Simulation summary

PtSi₂Zr [P2₁/m], V_Pt× center, supercell size: 32 atoms, reference: pure elements | GGA-PBEsol | ΔE_f 3.06 eV
U2Ir2Sn [P4/mbm], (100) surface, 11.4 Å film | GGA-PBEsol | mean NN distance 2.753 Å | film thickness (nucleus to nucleus) 9.773 Å | min. internuclear distance 2.706 Å
ordered Ti₅Ge₁.₅Si₁.₅ [P6̄2m], Ni_Si center, substitution level 1/6 | GGA-PBEsol | substitution energy E_sub 1.82 eV
Co₈MoNiTa₂ [P3m1], Ni_Co× center (next to 7 Co, 1 Mo, 1 Ni and 3 Ta), 36-atom host supercell | GGA-PBEsol | avg. 1NN radial relaxation around the defect (+ outward, − inward) 0.007 Å | maximum host-atom displacement 0.030 Å
CaSb₂Zn₂ [P3̄m1], (101̄1)-oriented surface, 13.6 Å thick film | r²SCAN | ionization potential (IP) 4.01 eV
MoNbW₂ [F4̄3m], (110)-oriented surface, 9.0 Å thick film | TASK | electron work function 4.22 eV
ordered In₀.₃₇₅Ga₀.₆₂₅N [Pm], V_In× center (site 1 of 3), 32-atom host supercell | r²SCAN+D3(BJ)-ATM | total spin moment m_s of the cell 3 Bohr magnetons | largest atomic spin magnetic moment 0.684 Bohr magnetons
Hf6CrSnPb [P-6] | r²SCAN | cell volume per atom 21.1 Å3/atom
anticotunnite dilithium oxide, (010)-oriented surface, 7.7 Å thick film | r²SCAN+rVV10 | ionization potential (IP) 4.21 eV
Pd₉YZr₂ [P4/mmm], V_Pd× center (site 2 of 4), supercell size: 24 atoms, reference: pure elements | vdW-DF-cx (remark: doubtful: it includes the strain energy of another functional's geometry) | ΔE_f 2.55 eV
BiKTe₂ [R3̄m], (112̄0)-oriented surface, 9.0 Å thick film | TM | theoretical band-gap energy 1.50 eV
Pb₄S₃Se₂Sr [Immm] | r²SCAN | cell volume per atom 28.1 Å3/atom
Cd4Hg6Se4Te5S [Pm] | PET-OMat-S (machine-learned potential) | transverse elastic wave velocity in the polycrystal 1.445 km/s | Θ_D (elastic) 150.4 K
zircon-type gadolinium orthovanadate, Ir_V center, substitution level 1/6 | SOGGA11 | total spin moment m_s of the cell 42 Bohr magnetons | largest atomic spin magnetic moment 6.783 Bohr magnetons
L12 Pd3Sn [Pm-3m], Ga substituting for Sn, 1 in 8 | N12 | theoretical E_LUMO − E_HOMO 0.000 eV
NbReS₄ [P1̄] | HSE06+D3(BJ) | density of states N(E) averaged over approximately E_F ± 0.4 eV 0.143 states/eV per atom
AgAu₃Sb₄Sn₄ [P4̄3m] | AM05 | bulk elastic modulus 73 GPa
GaIn₂NSb₂ [P3m1], (112̄0)-oriented surface, 4.1 Å thick film | GGA-PBEsol | ionization potential (IP) 5.09 eV
Hf4ZrS5Se5 [P3m1], Te substituting for S (site 2 of 5), 1 in 15 | MACE-MPA-0+D3(BJ) (machine-learned potential) | substitution energy E_sub 1.25 eV
Au₃Se₄Ta [P4̄3m] | r²SCAN | cell volume per atom 28.1 Å3/atom
CuInO₆Si₂ [R3], Sb_Si center (site 1 of 2), substitution level 1/8 | r²SCAN (remark: doubtful: two programs disagree under PBEsol) | substitution energy E_sub 5.80 eV
Al₃As₇Ga₅P [P1], Se_As center (site 6 of 7), substitution level 1/14 | GGA-PBEsol (remark: doubtful) | substitution energy E_sub 0.31 eV
Cd₂HgMgTe₄ [I4̄] | SCAN+rVV10 | E_f -0.49 eV atom⁻¹
Hg₂STe₂Zn [I4̄m2] | PET-OMAD-S+D3(BJ) (machine-learned potential) | cell volume per atom 28.1 Å3/atom
TiCo5Al4 [P4/mmm] | GGA-PBEsol | transverse elastic wave velocity in the polycrystal 3.855 km/s | Θ_D (elastic) 566.0 K
Pt₃SSe₇V [Pm], S_Pt× center (site 2 of 3), 24-atom host supercell | r²SCAN+D3(BJ) | density of states N(E) averaged over approximately E_F ± 0.4 eV 0.251 states/eV per atom | spin polarization P close to the Fermi level 44.66 % | total spin moment m_s of the cell 2.782 Bohr magnetons | largest atomic spin magnetic moment 1.556 Bohr magnetons
BHf₄N₂ [Cmcm], O_N center, substitution level 1/12 | BEEF-vdW (remark: doubtful: it includes the strain energy of another functional's geometry) | substitution energy E_sub -1.44 eV
InGa7P8 [Amm2], neutral In-on-Ga antisite (site 4 of 4), 32-atom cell | DD-r²SCANH | theoretical max. energy gap near E_F 2.211 eV | theoretical E_LUMO − E_HOMO 2.211 eV
Ca₅Pb₃Zn [P6₃/mcm] | r²SCAN | density of states N(E) averaged over approximately E_F ± 0.4 eV 0.547 states/eV per atom
YIr2P2 [P4/nmm], (100) surface, 6.1 Å film | r²SCAN+D3(BJ)-ATM | E_surf 1.60 J m⁻²
AlCl₆Rh, nanosheet | r²SCAN | ionization potential (IP) 7.27 eV
CSb₂Sc₂Y₂ [I4/mmm], V_C× center, 35-atom host supercell | r²SCAN | avg. 1NN radial relaxation around the defect (+ outward, − inward) 0.063 Å | maximum host-atom displacement 0.169 Å